[PBEsol] La2NiSb (Pnma): average volume per atom = 26.5 A^3/atom
[HSE06] Ag3Pd2Sn (C2), at 5 GPa: average volume per atom = 16.5 A^3/atom
[LDA] Pb4SnS3Se2 (I4/mmm), at a pressure of 1 GPa: average volume per atom = 24.9 A^3/atom
[rVV10] SiHBr3 (P63): average volume per atom = 28.6 A^3/atom